rev-vdW-DF2 gives solid Lu(hmds)(C5Me5)2 (molecular crystal, SG P-3, 6 f.u./primitive cell, hypothetical packing modeled on the La analog) a crystal density of 1.482 g/cm3, a lattice constant a of 17.276 Å and a lattice constant c of 15.762 Å.

r2SCAN+rVV10 predicts that monoclinic P21/c HfO2 with 12.5% cation-site La doping and 3.12% of O sites vacant for charge compensation (epitaxial constraint: polar phase (001), biaxial strain +2%, orientation of lowest energy for this phase, 1 SQS, Hf28La4O62) has a theoretical density of 9.495 g/cm3 and an effective frequency of the polar phonons of 317 cm⁻¹.

rev-vdW-DF2 predicts that solid C10H16N2S4Te (SMILES S=C(S[Te]SC(=S)N1CCCC1)N1CCCC1) (molecular crystal, space group P21/c, Z = 4 in the primitive cell) has a crystal density of 1.895 g/cm3 and a unique-axis lattice constant of 11.657 Å.

rev-vdW-DF2 gives solid Co(tmeda)(C4H14NSi2)2 (C4H14NSi2 has SMILES C[SiH](C)[N-][SiH](C)C) (molecular crystal, space group P21/c, Z = 4 in the primitive cell) a crystal density of 1.173 g/cm3 and a unique-axis lattice constant of 17.824 Å.

r2SCAN+rVV10 gives monoclinic (P21/c) HfO2 with Sc on 12.5% of the cation sites and W on 6.25% of the cation sites (stress-free, one quasi-random Hf26Sc4W2O64 cell) a theoretical density of 9.510 g/cm3 and an effective frequency of the polar phonons of 342 cm⁻¹.

rev-vdW-DF2 gives solid Co(C7H9N)2(hfac)2 (C7H9N has SMILES CCc1ccncc1) (crystalline molecular solid, P21/c, 2 formula units per primitive unit cell, crystallographic disorder removed in the model) a crystal density of 1.681 g/cm3 and a unique-axis lattice constant of 8.959 Å.

rev-vdW-DF2 gives solid Cu3(C9H15N2)3 (C9H15N2 has SMILES CC(C)c1cc(C(C)C)[n-]n1) (molecular crystal, space group P21/c, 4 formula units per primitive cell) a crystal density of 1.419 g/cm3 and a unique-axis lattice constant of 13.243 Å.

rev-vdW-DF2 predicts that solid Ni(C14H20Si2) (C14H20Si2 has SMILES C[Si](C)(c1ccc[cH-]1)[Si](C)(C)[c-]1cccc1) (molecular crystal, space group P21/c, Z = 8 in the primitive cell) has a crystal density of 1.394 g/cm3 and a unique-axis lattice constant of 16.666 Å.

PBEsol predicts that randomly distributed substitutional Co on Si sites in CoSi2 (Fm-3m, #225) (4% of Si sites or 2.9 defects per 100 total sites, initial magnetic moments parallel) has a calculated density of 5.24 g/cm3 and a volume change relative to the perfect crystal with the same number of lattice sites (uncertainty at least 0.5 percentage points) of -0.6 %.

r2SCAN+rVV10 gives wz-ZnO:Na,B with 8.33% Na and 8.33% B as percentages of all cation sites (fully relaxed, single Zn40Na4B4O48 SQS) a theoretical density of 5.265 g/cm3, an ω_eff,⊥ of the polar phonons (⊥ c) of 388 cm⁻¹ and an ω_eff,∥ of the polar phonons (∥ c) of 368 cm⁻¹.

rev-vdW-DF2 predicts that solid Ti(C10H24N2P)2(NMe2)2 (C10H24N2P has SMILES CN(C)P(=[N-])(C(C)(C)C)C(C)(C)C) (molecular crystal, space group P21/c, Z = 4 in the primitive cell) has a crystal density of 1.127 g/cm3 and a unique-axis lattice constant of 15.910 Å.

r2SCAN+rVV10 predicts that monoclinic (P21/c) ZrO2 with La on 3.12% of the cation sites, Sc on 3.12% of the cation sites and compensating vacancies on 1.56% of the O sites (stress-free, one quasi-random Zr30LaScO63 cell) has a theoretical density of 5.781 g/cm3 and an effective frequency of the polar phonons of 340 cm⁻¹.